Relaxed structures from a DFT study of these cases:
- tetrakis(dimethylamido)hafnium adsorbed on a full inhibitor layer of HCOOH (bound by HCOOH + OH* → CHO2* + H2O; 6.7 per nm²) on amorphous HfO2 with 6.7 OH per nm²
- the reaction [CHO2]* + Hf(NMe2)4 → NMe2* + [CHO2]Hf(NMe2)3* (Hf(NMe2)4 = tetrakis(dimethylamido)hafnium) at a full inhibitor layer of HCOOH (bound by HCOOH + OH* → CHO2* + H2O; 6.7 per nm²) on amorphous HfO2 with 6.7 OH per nm²
- tetrakis(dimethylamido)hafnium adsorbed on a full inhibitor layer of HCOOH (bound by HCOOH + OH* → CHO2* + H2O; 6.7 per nm²), less one molecule per cell, on amorphous HfO2 with 6.7 OH per nm²
- the reaction [CHO2]* + Hf(NMe2)4 → NMe2* + [CHO2]Hf(NMe2)3* (Hf(NMe2)4 = tetrakis(dimethylamido)hafnium) at a full inhibitor layer of HCOOH (bound by HCOOH + OH* → CHO2* + H2O; 6.7 per nm²), less one molecule per cell, on amorphous HfO2 with 6.7 OH per nm²
- the reaction O-H* + Hf(NMe2)4 → O-Hf(NMe2)3* + HNMe2 (Hf(NMe2)4 = tetrakis(dimethylamido)hafnium) at a full inhibitor layer of HCOOH (bound by HCOOH + OH* → CHO2* + H2O; 6.7 per nm²), less one molecule per cell, on amorphous HfO2 with 6.7 OH per nm²
- the reaction Hf(NMe2)4 → HfC8H24N4(H)* (in which the surface's O-H bond parts, with what it took from the surface in brackets; Hf(NMe2)4 = tetrakis(dimethylamido)hafnium) at a full inhibitor layer of HCOOH (bound by HCOOH + OH* → CHO2* + H2O; 6.7 per nm²), less one molecule per cell, on amorphous HfO2 with 6.7 OH per nm²

They can include metastable forms and reference structures, such as a clean host or a free molecule. Learned potentials proposed many of the starting structures, and made any amorphous part.

A slab (C15H38Hf29N4O70), relaxed in r2SCAN+rVV10 with the first 49 atoms held:
156
Lattice="11.0452 0 0 -0.3012 10.8186 0 0 0 32.5" pbc="T T F"
H 3.936 6.808 6
O 4.147 7.473 6.655
H 0.503 1.544 7.021
H 2.618 3.776 7.005
O 1.034 0.885 7.479
O 1.971 3.436 7.627
H 6.892 8.544 7.691
O 1.544 9.102 7.869
O 9.528 8.735 8.066
Hf 3.057 7.979 8.209
H 4.377 10.627 8.22
O 2.018 6.307 8.3
O 4.565 9.685 8.312
O 6.901 8.257 8.61
Hf -0.088 9.996 8.559
O 10.165 4.413 8.75
Hf 2.333 1.742 8.914
O 4.261 1.958 8.916
Hf 1.026 4.792 8.981
H 6.879 6.044 8.958
O 9.872 0.572 9.287
O 6.962 5.309 9.578
O 7.571 2.533 9.751
Hf 8.725 8.243 9.782
O 1.72 0.124 9.932
Hf 5.617 9.168 10.042
O 1.548 3.061 10.13
Hf 8.717 4.309 10.109
O 3.958 7.954 10.117
Hf 5.618 2.347 10.356
O 9.403 6.454 10.389
O 10.53 9.066 10.431
O 5.564 0.263 10.567
Hf 8.797 1.012 10.78
O 7.66 9.826 10.836
O 0.983 5.385 10.872
O 5.046 4.194 10.951
O 6.887 7.56 10.973
O 9.74 2.813 11.216
Hf 6.206 5.764 11.69
O 1.466 8.172 11.661
Hf 0.733 10.249 11.7
Hf -0.152 6.857 11.828
Hf 0.517 3.438 11.92
O 7.726 4.499 11.956
O 4.279 2.079 12.061
O 6.846 1.814 12.203
Hf 3.387 7.977 12.179
O 5.192 9.052 12.168
O 9.934 0.176 12.256
O 0.984 1.482 12.308
O 4.167 6.136 12.359
O 2.77 10.186 12.535
Hf 5.216 0.32 12.632
O 10.31 5.055 12.655
Hf 4.025 3.953 12.767
O 9.399 8.1 12.782
Hf 7.372 8.676 12.784
O 2.064 4.087 13.201
O 6.776 6.888 13.528
O 6.689 10.449 13.548
Hf 7.406 3.233 13.611
O 5.766 4.358 13.586
O 0.386 9.896 13.676
Hf 10.722 1.055 13.934
O 0.408 6.908 13.961
O -0.034 3.116 14.128
O 2.985 8.155 14.245
O 8.804 1.765 14.273
O 4.345 0.248 14.506
Hf 2.196 10.111 14.635
O 3.813 2.96 14.676
O 8.256 4.834 14.708
Hf 10.304 5.097 14.657
Hf 10.143 8.591 14.718
O 1.591 1.157 14.923
O 8.005 8.743 14.891
O 6.449 1.914 15.081
Hf 1.837 3.188 15.098
Hf 7.923 0.198 15.207
O 9.624 10.56 15.374
Hf 7.532 6.668 15.467
Hf 1.903 6.961 15.517
O 9.567 6.798 15.64
O 1.105 5.047 15.683
O 0.97 8.774 15.828
Hf 4.693 1.629 15.879
O 3.638 6.188 16.138
O 5.691 7.902 16.126
O 5.791 10.144 16.189
C 5.195 9.052 16.295
O 9.793 3.755 16.498
H 4.155 9.094 16.635
O 3.263 0.069 16.733
O 0.616 2.565 16.866
C 10.454 2.838 17.046
O 3.309 3.012 17.05
O 6.636 5.633 17.091
O 7.891 0.942 17.286
Hf 4.861 6.328 17.617
O 8.108 7.672 17.559
O 1.52 7.132 17.728
H 7.122 9.501 17.725
H 1.29 10.328 17.711
C 2.514 0.107 17.823
O 5.814 1.696 17.758
H 9.915 2.194 17.759
H 10.196 6.374 17.838
C 7.016 1.472 18.017
H 8.969 4.397 18.014
C 2.985 3.706 18.057
C 7.333 8.572 18.251
O 3.561 4.749 18.416
H 0.177 5.051 18.384
H 10.025 8.75 18.52
H 2.124 3.359 18.642
H 9.259 10.345 18.572
C 10.376 5.684 18.658
C 2.231 7.527 18.668
O 3.49 7.66 18.665
O 6.166 7.921 18.724
O 2.791 0.706 18.838
H 6.374 3.751 18.93
N 9.162 4.87 18.907
H 7.355 1.772 19.023
C 9.43 9.421 19.136
Hf 7.598 6.454 19.328
N 8.139 8.796 19.49
H 10.632 6.233 19.567
H 1.721 7.798 19.609
H 10.301 3.241 19.656
C 5.883 4.093 19.841
N 5.733 5.547 19.787
H 4.916 3.587 19.886
C 9.452 3.867 19.946
H 9.975 9.668 20.047
H 8.583 3.234 20.12
H 7.358 10.641 20.175
C 7.442 9.597 20.499
H 6.456 3.749 20.714
H 6.445 9.197 20.663
H 3.86 5.645 20.754
H 4.822 7.129 20.83
H 9.697 4.384 20.871
C 4.876 6.042 20.868
H 9.838 7.861 21.016
N 8.284 6.453 21.291
H 8.007 9.567 21.43
C 9.425 7.205 21.778
H 5.24 5.742 21.856
H 7.055 4.913 22.067
H 10.234 6.531 22.106
C 7.84 5.598 22.375
H 9.163 7.819 22.654
H 8.667 4.991 22.777
H 7.452 6.191 23.217

A slab (C13H31Hf29N3O70), relaxed in r2SCAN+rVV10 with the first 49 atoms held:
146
Lattice="11.0452 0 0 -0.3012 10.8186 0 0 0 32.5" pbc="T T F"
H 3.936 6.808 6
O 4.147 7.473 6.655
H 0.503 1.544 7.021
H 2.618 3.776 7.005
O 1.034 0.885 7.479
O 1.971 3.436 7.627
H 6.892 8.544 7.691
O 1.544 9.102 7.869
O 9.528 8.735 8.066
Hf 3.057 7.979 8.209
H 4.377 10.627 8.22
O 2.018 6.307 8.3
O 4.565 9.685 8.312
O 6.901 8.257 8.61
Hf -0.088 9.996 8.559
O 10.165 4.413 8.75
Hf 2.333 1.742 8.914
O 4.261 1.958 8.916
Hf 1.026 4.792 8.981
H 6.879 6.044 8.958
O 9.872 0.572 9.287
O 6.962 5.309 9.578
O 7.571 2.533 9.751
Hf 8.725 8.243 9.782
O 1.72 0.124 9.932
Hf 5.617 9.168 10.042
O 1.548 3.061 10.13
Hf 8.717 4.309 10.109
O 3.958 7.954 10.117
Hf 5.618 2.347 10.356
O 9.403 6.454 10.389
O 10.53 9.066 10.431
O 5.564 0.263 10.567
Hf 8.797 1.012 10.78
O 7.66 9.826 10.836
O 0.983 5.385 10.872
O 5.046 4.194 10.951
O 6.887 7.56 10.973
O 9.74 2.813 11.216
Hf 6.206 5.764 11.69
O 1.466 8.172 11.661
Hf 0.733 10.249 11.7
Hf -0.152 6.857 11.828
Hf 0.517 3.438 11.92
O 7.726 4.499 11.956
O 4.279 2.079 12.061
O 6.846 1.814 12.203
Hf 3.387 7.977 12.179
O 5.192 9.052 12.168
O 9.917 0.175 12.268
O 0.973 1.478 12.326
O 4.155 6.127 12.37
O 2.774 10.177 12.54
Hf 5.221 0.318 12.634
O 10.33 5.058 12.651
Hf 4.026 3.945 12.791
O 9.409 8.096 12.768
Hf 7.383 8.705 12.756
O 2.062 4.034 13.222
O 6.773 6.894 13.472
O 6.686 10.457 13.549
Hf 7.411 3.22 13.618
O 5.767 4.349 13.608
O 0.393 9.901 13.674
Hf 10.708 1.056 13.952
O 0.433 6.91 13.966
O -0.067 3.122 14.153
O 8.794 1.757 14.303
O 3.011 8.146 14.266
O 4.353 0.247 14.506
O 8.292 4.839 14.628
Hf 2.2 10.103 14.643
Hf 10.331 5.126 14.663
Hf 10.154 8.599 14.709
O 3.8 3.004 14.779
O 8.008 8.74 14.835
O 1.566 1.142 14.971
O 6.442 1.9 15.1
Hf 1.783 3.161 15.14
Hf 7.923 0.171 15.23
Hf 7.556 6.676 15.346
O 9.621 10.54 15.365
Hf 1.919 6.972 15.537
O 9.568 6.816 15.612
O 1.143 5.058 15.686
O 0.969 8.767 15.819
Hf 4.689 1.6 15.897
O 5.729 7.768 16.095
O 3.648 6.164 16.218
O 5.849 10.008 16.201
C 5.268 8.921 16.35
O 9.757 4.157 16.686
O 2.992 10.778 16.701
H 4.261 8.958 16.785
O 0.396 2.678 16.862
O 6.79 5.504 16.944
O 3.109 2.749 17.131
C 10.355 3.19 17.224
O 7.874 0.815 17.318
O 8.131 7.71 17.485
Hf 4.953 6.181 17.603
O 1.596 7.191 17.745
H 1.32 10.244 17.708
O 5.785 1.537 17.778
C 2.301 10.732 17.836
C 3.115 3.725 17.918
C 6.953 1.206 18.082
H 9.88 2.749 18.116
H 2.145 4.053 18.314
O 4.156 4.337 18.268
H 7.185 9.397 18.273
H 0.092 5.32 18.381
C 7.37 8.33 18.457
Hf 7.872 5.958 18.686
O 6.217 7.586 18.689
H 10.057 8.247 18.722
C 2.296 7.37 18.755
O 3.003 0.332 18.896
O 3.551 7.203 18.863
H 7.319 3.523 19.087
H 7.21 1.259 19.153
C -0.123 5.118 19.429
H 9.515 9.733 19.535
C 9.547 8.638 19.6
H 5.698 3.193 19.671
H 0.231 4.102 19.675
N 9.52 5.279 19.723
H 1.788 7.72 19.666
N 8.186 8.085 19.698
N 6.297 5.223 19.799
C 6.588 3.798 19.864
H 0.483 5.812 20.033
H 10.099 8.354 20.496
H 7.023 3.51 20.831
H 5.163 6.674 20.799
H 4.51 5.035 20.896
C 5.436 5.625 20.894
H 6.497 8.247 20.929
C 7.533 8.568 20.916
H 7.569 9.664 20.96
C 9.319 5.202 21.162
H 8.279 5.399 21.437
H 9.583 4.21 21.56
H 9.946 5.937 21.693
H 8.053 8.17 21.787
H 5.927 5.468 21.866

A slab (C15H38Hf29N4O70), relaxed in r2SCAN+rVV10 with the first 49 atoms held:
156
Lattice="11.0452 0 0 -0.3012 10.8186 0 0 0 32.5" pbc="T T F"
H 3.936 6.808 6
O 4.147 7.473 6.655
H 0.503 1.544 7.021
H 2.618 3.776 7.005
O 1.034 0.885 7.479
O 1.971 3.436 7.627
H 6.892 8.544 7.691
O 1.544 9.102 7.869
O 9.528 8.735 8.066
Hf 3.057 7.979 8.209
H 4.377 10.627 8.22
O 2.018 6.307 8.3
O 4.565 9.685 8.312
O 6.901 8.257 8.61
Hf -0.088 9.996 8.559
O 10.165 4.413 8.75
Hf 2.333 1.742 8.914
O 4.261 1.958 8.916
Hf 1.026 4.792 8.981
H 6.879 6.044 8.958
O 9.872 0.572 9.287
O 6.962 5.309 9.578
O 7.571 2.533 9.751
Hf 8.725 8.243 9.782
O 1.72 0.124 9.932
Hf 5.617 9.168 10.042
O 1.548 3.061 10.13
Hf 8.717 4.309 10.109
O 3.958 7.954 10.117
Hf 5.618 2.347 10.356
O 9.403 6.454 10.389
O 10.53 9.066 10.431
O 5.564 0.263 10.567
Hf 8.797 1.012 10.78
O 7.66 9.826 10.836
O 0.983 5.385 10.872
O 5.046 4.194 10.951
O 6.887 7.56 10.973
O 9.74 2.813 11.216
Hf 6.206 5.764 11.69
O 1.466 8.172 11.661
Hf 0.733 10.249 11.7
Hf -0.152 6.857 11.828
Hf 0.517 3.438 11.92
O 7.726 4.499 11.956
O 4.279 2.079 12.061
O 6.846 1.814 12.203
Hf 3.387 7.977 12.179
O 5.192 9.052 12.168
O 9.94 0.171 12.252
O 0.987 1.482 12.323
O 4.162 6.132 12.367
O 2.779 10.191 12.549
Hf 5.203 0.314 12.643
O 10.337 5.06 12.668
Hf 4.04 3.943 12.788
O 9.399 8.098 12.773
Hf 7.371 8.708 12.762
O 2.078 4.058 13.194
O 6.76 6.891 13.477
Hf 7.42 3.211 13.611
O 5.776 4.341 13.607
O 6.673 10.46 13.559
O 0.401 9.896 13.679
Hf 10.723 1.054 13.944
O 0.407 6.937 13.96
O -0.042 3.116 14.149
O 8.81 1.746 14.275
O 3.005 8.163 14.259
O 4.362 0.248 14.536
O 8.294 4.813 14.664
Hf 10.315 5.108 14.681
Hf 10.134 8.599 14.714
Hf 2.2 10.13 14.657
O 3.804 2.943 14.764
O 7.993 8.75 14.836
O 1.558 1.157 14.977
O 6.486 1.912 15.109
Hf 1.825 3.194 15.099
Hf 7.941 0.174 15.231
Hf 7.53 6.643 15.346
O 9.635 10.542 15.363
Hf 1.876 6.972 15.467
O 1.121 5.067 15.621
O 9.549 6.817 15.645
O 0.983 8.776 15.84
Hf 4.757 1.613 15.934
O 3.603 5.997 15.975
O 5.599 7.915 16.15
O 5.835 10.141 16.266
C 5.199 9.082 16.427
O 3.273 0.07 16.749
O 9.939 3.961 16.663
O 6.563 5.559 16.738
H 4.215 9.17 16.9
O 0.789 2.783 16.986
O 7.976 0.837 17.318
O 3.65 2.981 17.278
C 10.7 3.218 17.319
Hf 4.849 6.185 17.352
O 7.92 8.033 17.4
O 1.538 7 17.703
H 1.281 10.407 17.743
O 5.924 1.634 17.832
C 2.568 0.067 17.867
C 7.104 1.3 18.095
H 10.35 2.887 18.313
C 3.693 3.488 18.416
H 7.674 5.757 18.424
C 7.288 8.229 18.424
H 9.966 5.523 18.453
C 2.293 7.344 18.624
O 3.56 7.47 18.558
H 8.409 3.608 18.651
O 4.224 4.613 18.665
O 6.271 7.524 18.846
O 2.956 0.515 18.925
H 7.418 1.423 19.145
H 7.579 9.056 19.099
H 3.242 2.939 19.252
C 9.477 5.933 19.338
H 9.588 7.017 19.302
H 6.84 3.836 19.434
N 8.044 5.56 19.362
C 7.897 4.099 19.481
H 1.84 7.568 19.603
H 4.9 9.168 19.824
H 9.954 5.558 20.243
H 8.319 3.759 20.43
H 5.822 10.563 20.418
C 5.309 9.635 20.717
Hf 6.726 6.823 20.934
H 3.108 5.613 20.988
H 4.675 3.675 21.114
H 4.461 9.942 21.345
H 3.714 7.229 21.403
N 6.195 8.738 21.446
N 5.153 5.704 21.469
H 9.26 8.155 21.468
C 3.791 6.168 21.646
H 6.315 3.959 21.707
C 5.279 4.295 21.789
H 10.281 6.877 22.143
N 8.187 6.551 22.321
C 9.34 7.429 22.285
H 7.201 10.304 22.468
H 3.455 6.022 22.682
C 6.621 9.39 22.673
H 4.948 4.094 22.818
H 9.436 8.004 23.217
H 7.23 8.724 23.282
H 5.751 9.694 23.273
H 9.136 4.968 23.359
C 8.262 5.633 23.436
H 7.367 5.012 23.491
H 8.352 6.172 24.391

A slab (C15H38Hf29N4O70), relaxed in r2SCAN+rVV10 with the first 49 atoms held:
156
Lattice="11.0452 0 0 -0.3012 10.8186 0 0 0 32.5" pbc="T T F"
H 3.936 6.808 6
O 4.147 7.473 6.655
H 0.503 1.544 7.021
H 2.618 3.776 7.005
O 1.034 0.885 7.479
O 1.971 3.436 7.627
H 6.892 8.544 7.691
O 1.544 9.102 7.869
O 9.528 8.735 8.066
Hf 3.057 7.979 8.209
H 4.377 10.627 8.22
O 2.018 6.307 8.3
O 4.565 9.685 8.312
O 6.901 8.257 8.61
Hf -0.088 9.996 8.559
O 10.165 4.413 8.75
Hf 2.333 1.742 8.914
O 4.261 1.958 8.916
Hf 1.026 4.792 8.981
H 6.879 6.044 8.958
O 9.872 0.572 9.287
O 6.962 5.309 9.578
O 7.571 2.533 9.751
Hf 8.725 8.243 9.782
O 1.72 0.124 9.932
Hf 5.617 9.168 10.042
O 1.548 3.061 10.13
Hf 8.717 4.309 10.109
O 3.958 7.954 10.117
Hf 5.618 2.347 10.356
O 9.403 6.454 10.389
O 10.53 9.066 10.431
O 5.564 0.263 10.567
Hf 8.797 1.012 10.78
O 7.66 9.826 10.836
O 0.983 5.385 10.872
O 5.046 4.194 10.951
O 6.887 7.56 10.973
O 9.74 2.813 11.216
Hf 6.206 5.764 11.69
O 1.466 8.172 11.661
Hf 0.733 10.249 11.7
Hf -0.152 6.857 11.828
Hf 0.517 3.438 11.92
O 7.726 4.499 11.956
O 4.279 2.079 12.061
O 6.846 1.814 12.203
Hf 3.387 7.977 12.179
O 5.192 9.052 12.168
O 9.938 0.171 12.253
O 0.987 1.482 12.322
O 4.163 6.132 12.367
O 2.779 10.191 12.549
Hf 5.203 0.314 12.644
O 10.337 5.059 12.667
Hf 4.041 3.943 12.788
O 9.399 8.097 12.772
Hf 7.371 8.708 12.761
O 2.079 4.057 13.194
O 6.76 6.89 13.476
Hf 7.418 3.21 13.611
O 5.775 4.341 13.608
O 6.673 10.461 13.558
O 0.4 9.895 13.679
Hf 10.722 1.055 13.944
O 0.405 6.935 13.96
O -0.041 3.115 14.148
O 8.81 1.747 14.275
O 3.003 8.161 14.257
O 4.363 0.244 14.538
O 8.294 4.814 14.663
Hf 10.314 5.108 14.679
Hf 10.134 8.599 14.715
Hf 2.199 10.128 14.657
O 3.805 2.942 14.762
O 7.993 8.75 14.833
O 1.558 1.156 14.976
O 6.484 1.911 15.104
Hf 1.826 3.194 15.1
Hf 7.941 0.174 15.23
Hf 7.53 6.643 15.344
O 9.634 10.541 15.364
Hf 1.875 6.97 15.467
O 1.119 5.065 15.621
O 9.548 6.817 15.647
O 0.984 8.776 15.841
Hf 4.756 1.612 15.932
O 3.602 5.997 15.974
O 5.591 7.917 16.139
O 5.839 10.142 16.27
C 5.2 9.084 16.428
O 9.934 3.954 16.658
O 6.563 5.562 16.738
O 3.275 0.071 16.75
H 4.221 9.173 16.908
O 0.785 2.779 16.984
O 7.978 0.851 17.313
O 3.633 2.969 17.278
C 10.695 3.21 17.315
Hf 4.848 6.187 17.353
O 7.908 8.041 17.394
O 1.527 6.992 17.699
O 5.926 1.647 17.827
H 1.299 10.402 17.768
C 2.589 0.059 17.879
C 7.109 1.322 18.088
H 10.342 2.874 18.306
C 3.708 3.472 18.417
H 9.978 5.539 18.405
H 7.69 5.79 18.416
C 7.27 8.237 18.415
C 2.282 7.333 18.622
O 3.548 7.465 18.554
H 8.422 3.641 18.658
O 4.227 4.605 18.654
O 6.253 7.531 18.834
O 2.995 0.496 18.934
H 7.427 1.459 19.135
H 7.557 9.065 19.09
H 9.628 7.047 19.237
H 3.301 2.908 19.266
N 8.075 5.602 19.35
C 9.51 5.965 19.292
H 6.866 3.882 19.459
C 7.924 4.143 19.49
H 1.829 7.551 19.601
H 4.808 9.092 19.915
H 10.004 5.597 20.192
H 5.797 10.51 20.295
H 8.359 3.814 20.437
C 5.311 9.618 20.723
Hf 6.748 6.838 20.928
H 3.111 5.662 20.997
H 4.651 3.706 21.116
N 5.165 5.728 21.45
H 3.749 7.274 21.377
N 6.258 8.766 21.429
H 4.537 9.991 21.409
H 9.383 8.043 21.463
C 3.813 6.217 21.636
H 6.3 3.965 21.694
C 5.271 4.32 21.781
H 10.302 6.71 22.18
H 7.364 10.381 22.249
N 8.189 6.532 22.331
C 9.4 7.328 22.295
C 6.797 9.491 22.566
H 3.489 6.095 22.679
H 4.943 4.133 22.814
H 9.523 7.913 23.218
H 7.453 8.86 23.162
H 5.988 9.848 23.22
H 9.016 4.91 23.415
H 7.253 5.079 23.523
C 8.189 5.635 23.466
H 8.304 6.188 24.411

A slab (C15H38Hf29N4O70), relaxed in r2SCAN+rVV10 with the first 49 atoms held:
156
Lattice="11.0452 0 0 -0.3012 10.8186 0 0 0 32.5" pbc="T T F"
H 3.936 6.808 6
O 4.147 7.473 6.655
H 0.503 1.544 7.021
H 2.618 3.776 7.005
O 1.034 0.885 7.479
O 1.971 3.436 7.627
H 6.892 8.544 7.691
O 1.544 9.102 7.869
O 9.528 8.735 8.066
Hf 3.057 7.979 8.209
H 4.377 10.627 8.22
O 2.018 6.307 8.3
O 4.565 9.685 8.312
O 6.901 8.257 8.61
Hf -0.088 9.996 8.559
O 10.165 4.413 8.75
Hf 2.333 1.742 8.914
O 4.261 1.958 8.916
Hf 1.026 4.792 8.981
H 6.879 6.044 8.958
O 9.872 0.572 9.287
O 6.962 5.309 9.578
O 7.571 2.533 9.751
Hf 8.725 8.243 9.782
O 1.72 0.124 9.932
Hf 5.617 9.168 10.042
O 1.548 3.061 10.13
Hf 8.717 4.309 10.109
O 3.958 7.954 10.117
Hf 5.618 2.347 10.356
O 9.403 6.454 10.389
O 10.53 9.066 10.431
O 5.564 0.263 10.567
Hf 8.797 1.012 10.78
O 7.66 9.826 10.836
O 0.983 5.385 10.872
O 5.046 4.194 10.951
O 6.887 7.56 10.973
O 9.74 2.813 11.216
Hf 6.206 5.764 11.69
O 1.466 8.172 11.661
Hf 0.733 10.249 11.7
Hf -0.152 6.857 11.828
Hf 0.517 3.438 11.92
O 7.726 4.499 11.956
O 4.279 2.079 12.061
O 6.846 1.814 12.203
Hf 3.387 7.977 12.179
O 5.192 9.052 12.168
O 9.933 0.182 12.262
O 0.986 1.479 12.33
O 4.165 6.129 12.375
O 2.79 10.175 12.544
Hf 5.224 0.317 12.646
O 10.345 5.059 12.666
Hf 4.016 3.934 12.757
O 9.384 8.117 12.751
Hf 7.377 8.716 12.759
O 2.076 4.003 13.174
O 6.767 6.896 13.459
Hf 7.463 3.206 13.598
O 5.776 4.339 13.578
O 6.686 10.467 13.564
O 0.406 9.912 13.674
Hf 10.733 1.063 13.958
O 0.378 6.968 13.969
O -0.036 3.128 14.18
O 8.813 1.76 14.273
O 2.986 8.134 14.29
O 4.368 0.264 14.527
O 8.324 4.83 14.648
Hf 2.224 10.1 14.627
Hf 10.376 5.177 14.683
Hf 10.138 8.601 14.699
O 3.831 3.025 14.758
O 7.989 8.741 14.864
O 1.581 1.143 15.001
O 6.458 1.949 15.059
Hf 1.829 3.174 15.131
H 5.599 4.938 15.058
Hf 7.934 0.192 15.246
Hf 7.526 6.64 15.322
O 9.621 10.555 15.373
O 1.281 5.094 15.55
O 9.541 6.857 15.633
Hf 1.88 7.051 15.682
Hf 4.746 1.64 15.907
O 5.913 5.374 15.897
O 0.951 8.844 15.856
O 5.892 10.152 16.312
O 5.902 7.911 16.406
C 5.393 9.046 16.625
O 9.957 4.192 16.651
O 2.998 10.805 16.744
O 3.429 6.704 16.829
O 0.65 2.81 16.983
O 7.951 1.079 17.242
O 3.354 2.807 17.204
H 4.435 9.057 17.153
C 10.622 3.377 17.319
H 1.098 10.725 17.421
Hf 5.086 6.118 17.635
O 7.535 6.365 17.569
O 0.724 6.757 17.597
C 2.154 10.806 17.711
O 5.86 1.74 17.76
C 7.086 1.593 17.998
H 10.226 3.108 18.314
C 3.261 3.499 18.262
C 7.66 5.317 18.298
O 3.926 4.522 18.509
O 6.667 4.658 18.64
H 8.67 5.042 18.627
C 0.622 7.45 18.619
H 10.024 0.865 18.655
H 7.165 8.398 18.837
O 2.787 0.055 18.904
O 1.34 8.463 18.891
H 7.436 1.954 18.976
H 2.526 3.171 19.009
H 10.007 9.975 18.96
N 5.335 7.438 19.188
H -0.151 7.172 19.356
C 10.09 0.116 19.453
C 6.342 8.403 19.554
H 5.925 9.424 19.598
H 3.424 6.79 19.791
H 9.091 0.014 19.906
C 4.216 7.478 20.103
H 3.772 8.488 20.15
N 0.059 0.44 20.439
H 10.772 2.526 20.46
H 6.767 8.195 20.549
Hf 1.216 9.889 20.512
H 4.333 0.491 20.56
C 10.831 1.666 21.145
H 4.511 7.206 21.129
H 0.42 6.373 21.529
C 4.222 0.235 21.612
H 1.941 7.284 21.571
N 0.216 8.491 21.625
H 9.872 1.618 21.683
H 9.321 7.654 21.781
H 0.573 1.867 21.872
H 9.412 9.422 21.929
N 2.63 10.438 21.876
H 4.747 10.379 21.89
C 0.914 7.265 21.951
H 4.347 1.152 22.205
C 9.924 8.49 22.172
H 0.976 7.112 23.039
H 9.936 8.383 23.268
C 2.529 10.112 23.291
H 1.563 9.661 23.516
H 3.32 9.412 23.601
H 2.942 0.195 23.909
